Compound; Method; Result; experiment
R-3m RbLuS2 (10-14)/P-3m1 SnS2 (0001); r2SCAN+rVV10 with HSE06 band edges; "valence-band offset (RbLuS2 minus SnS2) 1.75 eV; conduction-band offset (RbLuS2 minus SnS2) 2.70 eV"; -
P-3m1 SrMg2Bi2 (10-11)/P-3m1 CaMg2Sb2 (10-11); r2SCAN+rVV10 with HSE06 band edges; "valence-band offset (SrMg2Bi2 minus CaMg2Sb2) 0.548 eV; conduction-band offset (SrMg2Bi2 minus CaMg2Sb2) -0.0622 eV"; -
I-42d CuGaTe2 (110)/I4/mcm RbN3 (112); r2SCAN+rVV10 with HSE06 band edges; "valence-band offset (CuGaTe2 minus RbN3) 2.76 eV; conduction-band offset (CuGaTe2 minus RbN3) -1.60 eV"; -
F-43m LiZnN(110) on Pm-3m BaSnO3(110), fit 2; r2SCAN+rVV10 with HSE06 band edges; "valence-band offset (LiZnN minus BaSnO3) 2.52 eV; conduction-band offset (LiZnN minus BaSnO3) 1.84 eV"; -
R-3m CdCN2(01-12) on Fm-3m CaO(100); r2SCAN+rVV10 with HSE06 band edges; "valence-band offset (CdCN2 minus CaO) 0.446 eV; conduction-band offset (CdCN2 minus CaO) -1.27 eV"; -
P-4m2 AlGaAs2 (100) [zincblende (110)]/F-43m GaAs (110); r2SCAN+rVV10 with HSE06 band edges; "valence-band offset (AlGaAs2 minus GaAs) -0.285 eV; conduction-band offset (AlGaAs2 minus GaAs) 0.159 eV"; the interface of GaAs with Ga0.5Al0.5As: valence band offset 210 meV (GaAs's edge is the higher, deduced from modulation-doped p-channel heterojunction)
Fm-3m AgBr (100)/I-42d CuInSe2 (110), lattice match 2; r2SCAN+rVV10 with HSE06 band edges; "valence-band offset (AgBr minus CuInSe2) -0.563 eV; conduction-band offset (AgBr minus CuInSe2) 0.640 eV"; -
Fm-3m Cs2TeCl6 (111)/P63mc CdSe (10-10); r2SCAN+rVV10 with HSE06 band edges; "valence-band offset (Cs2TeCl6 minus CdSe) -1.05 eV; conduction-band offset (Cs2TeCl6 minus CdSe) 0.683 eV"; -
F-43m SiC (110)/R-3m Bi2Te3 (0001); r2SCAN+rVV10 with HSE06 band edges; "valence-band offset (SiC minus Bi2Te3) -0.868 eV; conduction-band offset (SiC minus Bi2Te3) 1.09 eV"; -
I-42m Ag2ZnSnS4(001) on I-4 Cu2ZnSnS4(001), fit 2; r2SCAN+rVV10 with HSE06 band edges; "valence-band offset (Ag2ZnSnS4 minus Cu2ZnSnS4) -0.731 eV; conduction-band offset (Ag2ZnSnS4 minus Cu2ZnSnS4) -0.736 eV"; -
Fm-3m PbSe (100)/R-3m RbLaS2 (10-14); r2SCAN+rVV10 with HSE06 band edges; "valence-band offset (PbSe minus RbLaS2) 1.68 eV; conduction-band offset (PbSe minus RbLaS2) -1.44 eV"; -
P213 RuSi (100)/Fddd RuAl2 (111); r2SCAN+rVV10 with HSE06 band edges; "valence-band offset (RuSi minus RuAl2) -0.554 eV; conduction-band offset (RuSi minus RuAl2) -0.452 eV"; -